DFT results

Within PBEsol, CuNiSc (Cmcm) is found to have a bulk modulus of 129 GPa.
Within rVV10, Nb2TeSe3 (P3m1) is found to have a bulk modulus of 44 GPa.
NbY3O7 (Cmcm) was studied in PBEsol, where its bulk modulus equals 149 GPa.
GaLaCaSi (Amm2) was studied in PET-MAD-S 1.6 (machine-learned potential), where its bulk modulus equals 51 GPa.
Within PBEsol, BiAuSrBa (F-43m) is found to have a bulk modulus of 38 GPa.
CdPb4STe4 (R-3m) was studied in PET-OMat-S (machine-learned potential), where its bulk modulus equals 41 GPa.
Al3InP3Sb (P3m1) was studied in PBEsol, where its bulk modulus equals 71 GPa.
Within PET-OMat-S (machine-learned potential), Pt2YMg2 (I4/mmm) is found to have a bulk modulus of 91 GPa.
ZnCu3W2 (P4/mmm) was studied in PBEsol, where its bulk modulus equals 203 GPa.
half-Heusler PtHfGe (F-43m) was studied in PBEsol, where its bulk modulus equals 164 GPa.
Within PET-OMAD-S+D3(BJ) (machine-learned potential), BeGePAs (Cc) is found to have a bulk modulus of 84 GPa.
NbZrHfN2 (R3m) was studied in PET-OMAD-S (machine-learned potential), where its bulk modulus equals 212 GPa.